HSE gives Ge_In + H near the interface of amorphous HfO₂ on amorphous In₃GaZn₂O₈ (z = 3.3 Å into amorphous In₃GaZn₂O₈, with z = 0 at interface 1) (remark: one site in one model; a metastable level; the glass itself may hold the carrier; this method missed its lab check) a Fermi level above the amorphous In₃GaZn₂O₈ VBM at which charge states +1 and 0 have equal formation energy of 1.64 eV. HISS gives O vacancy near the amorphous Al₂O₃/amorphous In₃GaZn₂O₈ interface (z = 0.4 Å into amorphous In₃GaZn₂O₈, with z = 0 at interface 1) (remark: one site in one model; a metastable level in HSE06; the glass itself may hold the carrier; the same calculation in HSE06 missed its lab check) a Fermi level above the amorphous In₃GaZn₂O₈ VBM at which charge states +1 and 0 have equal formation energy of 2.55 eV.